Simulation summary

Calculations on *CH$_{3}$CH → *CH$_{2}$CH + *H on Al$_{3}$Ti(110) (Al-terminated) with RPBE//rev-vdW-DF2 yield an activation barrier relative to the adsorbed reactant of 1.31 eV.